Computed values

Q: What does r²SCAN give for Ba2Cr3O4Cl2 (I4/mmm) (remark: the magnetic order is undecided)?
A: The net magnetic moment is 0.00 μB/atom.